Computed values

We ran r2SCAN on an In atom (neighbours O at 2.08, 2.10, 2.17, 2.18 and 2.29 Å; nearest metal In at 3.20 Å; 2.25 Å from the defect) at an O vacancy (charge +1; the missing O was bonded to 3 In and 1 Ga; nearest metals Ga at 1.8 Å, In at 2.3 Å, In at 2.6 Å, In at 2.7 Å and In at 3.7 Å) in a-In–Ga–Zn–O with cation ratio In:Ga:Zn = 3:2:1 (remark: not checked against measurements; a learned potential made the glass; this method's Ga and In couplings were 30 to 70% too small in two measured radicals; the isotropic part lacks core polarization; this form is never the stable one in HSE06) and found that its isotropic hyperfine interaction with the indium-115 nucleus is 579 MHz, its ¹¹⁵In hyperfine coupling tensor principal component (smallest in magnitude) is 560 MHz, its ¹¹⁵In A-tensor principal value (middle by absolute value) is 562 MHz and its largest-magnitude eigenvalue of the In-115 hyperfine matrix is 616 MHz.
When an In atom (neighbours O at 2.13, 2.13, 2.16, 2.22, 2.23 and 2.28 Å; nearest metal Zn at 3.03 Å; 5.09 Å from the defect) at an O vacancy (charge +1; the missing O was bonded to 4 In; nearest metals In at 1.9 Å, In at 2.1 Å, In at 2.3 Å, In at 2.8 Å and Zn at 3.8 Å) in amorphous In-Ga-Zn oxide (In:Ga:Zn = 3:1:1) is calculated with LAK on r²SCAN geometries (remark: not checked against measurements; a learned potential made the glass; the structure isn't a minimum in HSE06; the isotropic part lacks core polarization; this form is never the stable one in HSE06), the isotropic hyperfine interaction with the indium-115 nucleus is 60.4 MHz, the ¹¹⁵In hyperfine coupling tensor principal component (smallest in magnitude) is 57.5 MHz, the ¹¹⁵In A-tensor principal value (middle by absolute value) is 57.6 MHz and the largest-magnitude eigenvalue of the In-115 hyperfine matrix is 66.1 MHz.
We ran LAK on r²SCAN geometries on an In atom (neighbours O at 2.12, 2.14, 2.15 and 2.37 Å; nearest metal Zn at 3.15 Å; 3.22 Å from the defect) with the most spin in its sphere at an O vacancy holding one H (charge 0; as H on metal; the missing O was bonded to 1 In, 1 Ga and 1 Zn; nearest metals Zn at 1.8 Å, In at 2.4 Å, Ga at 2.8 Å, In at 3.2 Å and Zn at 3.4 Å) in amorphous InGaZnO4 of low density (5.53 g/cm³) (remark: not checked against measurements; a learned potential made the glass; it may ionize in a larger cell; the isotropic part lacks core polarization; this form is never the stable one in HSE06) and found that its isotropic hyperfine interaction with the indium-115 nucleus is 5743 MHz, its ¹¹⁵In hyperfine coupling tensor principal component (smallest in magnitude) is 5659 MHz, its ¹¹⁵In A-tensor principal value (middle by absolute value) is 5660 MHz and its largest-magnitude eigenvalue of the In-115 hyperfine matrix is 5911 MHz.
When an In atom (neighbours O at 2.11, 2.13, 2.13, 2.19, 2.19 and 2.52 Å; nearest metal Zn at 3.09 Å; 3.36 Å from the defect) at interstitial H (charge 0; as H on metal; nearest metals Zn at 1.7 Å, In at 2.4 Å, Zn at 2.8 Å, In at 2.9 Å and Zn at 3.1 Å) in amorphous oxide of In and Zn in the atomic ratio 1:2 is calculated with LAK on r²SCAN geometries (remark: a learned potential made the glass; the structure isn't a minimum in HSE06; the isotropic part lacks core polarization; this form is never the stable one in HSE06), the isotropic hyperfine interaction with the indium-115 nucleus is -42.3 MHz, the ¹¹⁵In hyperfine coupling tensor principal component (smallest in magnitude) is -41.2 MHz, the ¹¹⁵In A-tensor principal value (middle by absolute value) is -41.9 MHz and the largest-magnitude eigenvalue of the In-115 hyperfine matrix is -43.9 MHz.
We ran HSE06 on r²SCAN geometries on an In atom (neighbours O at 2.07, 2.07, 2.08 and 2.15 Å; nearest metal In at 3.11 Å; 2.02 Å from the defect) at an O vacancy (charge +1; the missing O was bonded to 2 In and 2 Zn; nearest metals Zn at 2.0 Å, In at 2.0 Å, In at 2.1 Å, Zn at 2.2 Å and Zn at 3.1 Å) in amorphous In-Ga-Zn oxide (In:Ga:Zn = 5:1:6) (remark: not checked against measurements; a learned potential made the glass; it may ionize in a larger cell; this method's Ga and In couplings were 30 to 70% too small in two measured radicals; the isotropic part lacks core polarization; this form is never the stable one in HSE06) and found that its isotropic hyperfine interaction with the indium-115 nucleus is 315 MHz, its ¹¹⁵In hyperfine coupling tensor principal component (smallest in magnitude) is 299 MHz, its ¹¹⁵In A-tensor principal value (middle by absolute value) is 302 MHz and its largest-magnitude eigenvalue of the In-115 hyperfine matrix is 343 MHz.
We ran HSE06 on r²SCAN geometries on an In atom (neighbours O at 2.10, 2.12, 2.14, 2.22, 2.26 and 2.28 Å; nearest metal Ga at 2.93 Å; 4.94 Å from the defect) at an O vacancy (charge +1; the missing O was bonded to 3 In and 1 Zn; nearest metals In at 2.0 Å, In at 2.3 Å, Zn at 2.4 Å, In at 2.4 Å and Zn at 3.2 Å) in a-In–Ga–Zn–O with cation ratio In:Ga:Zn = 4:1:1 (remark: not checked against measurements; a learned potential made the glass; it may ionize in a larger cell; this method's Ga and In couplings were 30 to 70% too small in two measured radicals; the isotropic part lacks core polarization; this form is never the stable one in HSE06) and found that its isotropic hyperfine interaction with the indium-115 nucleus is 91.0 MHz, its ¹¹⁵In hyperfine coupling tensor principal component (smallest in magnitude) is 89.0 MHz, its ¹¹⁵In A-tensor principal value (middle by absolute value) is 89.0 MHz and its largest-magnitude eigenvalue of the In-115 hyperfine matrix is 96.0 MHz.
We ran LAK on r²SCAN geometries on an In atom (neighbours O at 2.01, 2.11, 2.12, 2.20 and 2.57 Å; H at 2.21 Å; nearest metal In at 3.36 Å; 2.21 Å from the defect) at an O vacancy holding two H (charge +1; as H2; the missing O was bonded to 3 Ga; nearest metals Ga at 1.8 Å, Ga at 2.2 Å, Ga at 2.3 Å, Ga at 3.3 Å and In at 3.4 Å) in amorphous In-Ga oxide (In:Ga = 1:1) (remark: not checked against measurements; a learned potential made the glass; it may ionize in a larger cell; the isotropic part lacks core polarization; this form is never the stable one in HSE06) and found that its isotropic hyperfine interaction with the indium-115 nucleus is 1124 MHz, its ¹¹⁵In hyperfine coupling tensor principal component (smallest in magnitude) is 1086 MHz, its ¹¹⁵In A-tensor principal value (middle by absolute value) is 1090 MHz and its largest-magnitude eigenvalue of the In-115 hyperfine matrix is 1198 MHz.
We ran HSE06 on r²SCAN geometries on an In atom (neighbours O at 2.04, 2.13, 2.13, 2.15 and 2.16 Å; nearest metal Ga at 3.01 Å; 4.63 Å from the defect) at an O vacancy (charge +1; the missing O was bonded to 3 Ga; nearest metals Ga at 1.8 Å, Ga at 2.0 Å, Ga at 2.2 Å, In at 3.3 Å and Ga at 3.4 Å) in amorphous oxide of In and Ga in the atomic ratio 1:2 (remark: not checked against measurements; a learned potential made the glass; this method's Ga and In couplings were 30 to 70% too small in two measured radicals; the isotropic part lacks core polarization; this form is never the stable one in HSE06) and found that its isotropic hyperfine interaction with the indium-115 nucleus is 67.8 MHz, its ¹¹⁵In hyperfine coupling tensor principal component (smallest in magnitude) is 65.4 MHz, its ¹¹⁵In A-tensor principal value (middle by absolute value) is 65.6 MHz and its largest-magnitude eigenvalue of the In-115 hyperfine matrix is 72.5 MHz.